Calculated properties

Formula & Case & Theory & Remark & Result & measured \\
\hline
As in place of Si at the interface of SiO2 on Si(001), model with a dimer & 1.69×10¹⁴ per cm² & DFT-HSE06 & includes band bending; an idealized interface; this method failed its lab check & dopant-induced potential step at the SiO2/Si interface (positive when SiO2 bands rise relative to Si) -0.51 eV & - \\
Y/Ge(111) Schottky junction & - & DFT-r2SCAN & - & interface energy -3.67 J/m² & - \\
MgSe0.5625Te0.4375/GaSb on GaSb(110) & - & HSE06 + spin-orbit coupling & - & barrier height for holes going from the first layer to the second layer -1.862 eV; calculated Eg(first layer) 2.877 eV; calculated Eg(second layer) 0.593 eV & - \\
F-43m SiGe(110) on P-4m2 Ga2AsP(112) [zincblende (110)], fit 2 & - & DFT-HSE06 & not checked against measurements & barrier height for holes going from the film to the substrate 0.51 eV; barrier height for electrons going from the substrate to the film -0.23 eV & - \\
MgAg(110) deposited on TiO2(101) [I41/amd] & - & r²SCAN+rVV10 with HSE06 band edges & this method failed a lab check: a barrier's change between two metals on one substrate & n-type barrier height 0.06 eV; p-type barrier height 3.53 eV & - \\
P4/mbm YB4(100) on Fm-3m Rh(111) & - & r²SCAN+rVV10 & - & ideal work of separation (W_sep) 3.48 J/m²; smallest cross-interface atomic separation 2.19 angstrom; ΔΦ (film relative to the substrate) -1.43 eV & - \\
Ru on Ge(110) & - & r²SCAN with HSE06 band edges & - & n-type barrier height 0.38 eV; p-type barrier height 0.27 eV & Ru on Ge: Schottky barrier for electrons 0.38 eV (300 K, n-type; average where reported values spread) \\
Na3PaF8(001) on top of ZnO(11-20) & - & r²SCAN+rVV10 with HSE06 band edges & - & barrier height for holes going from the film to the substrate -3.06 eV; barrier height for electrons going from the substrate to the film 0.73 eV & - \\